{"compound": "anatase O₂Ti", "method": "DFT (PBEsol)", "a-axis length [Å]": 3.773, "lattice parameter c [Å]": 9.552, "calculated density [g/cm^3]": 3.902, "average nearest-neighbor distance ⟨d_NN⟩ [Å]": 1.929, "minimum first-shell distance around O [Å]": 1.929, "maximum first-shell O–neighbour separation r_max [Å]": 1.983, "experiment": "a = 3.78, c = 9.51 Å (anatase, single crystal), density 3.9 g/cm³ (anatase, specific gravity)"}
{"compound": "α-quartz O₂Si", "space_group": "No. 154", "system": "+1% biaxial strain parallel to (0001)", "method": "DFT (PBEsol)", "a-axis length [Å]": 4.997, "lattice parameter c [Å]": 5.434, "calculated density [g/cm^3]": 2.547, "average nearest-neighbor distance ⟨d_NN⟩ [Å]": 1.621, "minimum first-shell distance around Si [Å]": 1.621, "maximum first-shell Si–neighbour separation r_max [Å]": 1.624, "experiment": "unstrained O2Si (low quartz (trigonal), P3121): a = 4.91, c = 5.4 Å (low-temperature form, called beta in source); unstrained O2Si (α-quartz (low quartz), P3121): density 2.65 g/cm³"}